Crystal, Space group, Case, Method, Result
Ti-Pd-Ni compound Ti3PdNi2, P4/mmm, "(110) surface plane, 7.9 Å film", DFT (r2SCAN), work function 4.08 eV
Ba2SrGe6, Immm, -, PET-OMat-S (machine-learned potential), shear modulus (Hill average) 17.01 GPa; Young's modulus (Hill average) 43.24 GPa; Poisson's ratio (Hill average) 0.271; longitudinal speed of sound in a polycrystal 3.381 km/s; transverse speed of sound in a polycrystal 1.896 km/s; elastic Debye temperature 199.7 K
barium palladium chloride BaPdCl4, Pbcn, "(010) surface plane, 6.2 Å film", DFT (r2SCAN), ionization potential 5.99 eV
zirconium cobalt germanide Zr2CoGe, P21/m, "(010) surface plane, 11.2 Å film", DFT (PBEsol), work function 3.84 eV